Compound & Symmetry & Method & Result \\
\hline
Ti$_5$Ge$_3$ & P6$_3$/mcm, No. 193 & DFT-r2SCAN & maximum phonon wavenumber 378 cm^-1; average phonon frequency 217 cm^-1; θ$_D$ (from mean phonon frequency) 416 K; largest gap in the phonon spectrum 0 cm^-1; E$_{ZPE}$ 40.3 meV atom⁻¹; specific isochoric heat capacity c$_v$ at T = 298 K 0.396 J/(g K) \\
Mg4Se3S & R3m & r2SCAN+rVV10 & maximum phonon wavenumber 396 cm^-1; zone-center wavenumber ν$_{LO}$ of the highest longitudinal mode 396 cm^-1; average phonon frequency 207 cm^-1; θ$_D$ (from mean phonon frequency) 397 K; largest gap in the phonon spectrum 35 cm^-1; E$_{ZPE}$ 38.4 meV atom⁻¹ \\